Simulation summary

HSE06 ΔSCF on r2SCAN+rVV10 geometries predicts that a surface Ga atom (bonded to 4 O, and to O of the adsorbate; 2.2 Å below the adsorbate-free surface's top heavy atom) beside intact adsorbed RuO4 on clean amorphous InGaZnO4 surface (adsorbed at a surface density of 0.86 × 10¹⁴ per cm²) (remark: its lab check passed, but had no case like this; one small patch, and a learned potential made the glass; its calibration, in a metal, may not carry over) has an EB(Ga 2p3/2) (adsorbate-free surface E_vac = 0, calibrated to one experimental line) of 1123.80 eV.